compound  theory  electron mass (along a) [m_e]  electron mass (along b) [m_e]  electron mass (along c) [m_e]
perovskite GaGdO3  DFT-r2SCAN  0.46  0.57  0.60